Computed values

## MgGeBr6, tin on the germanium site in a sheet, substitution level 1/4
GGA-PBE results
length of lattice vector a: 6.697 angstrom
vertical height h between the lowest and highest atoms: 3.111 angstrom
avg. dopant–NN distance (6 neighbors): 2.659 angstrom
relative change in area per atom: 1.126 %